Computed values

[optB88-vdW//rev-vdW-DF2] Langmuir–Hinshelwood step MoO₂I₂* + BH₂* → MoO₂I* + BH₂I* on Mo(110) (remark: the same calculation in rev-vdW-DF2 missed its lab check; no saddle, and the path may rise further; a reactant or product has no intact minimum): peak energy of the proposed reaction pathway with respect to the separately adsorbed reactants = 1.47 eV